Computed values

Compound, Space group, Functional, Density of states at the Fermi energy [per eV per atom]
Au3Al2, Pnma, r2SCAN, 0.21
Sc4CoIn, Immm, r2SCAN, 0.36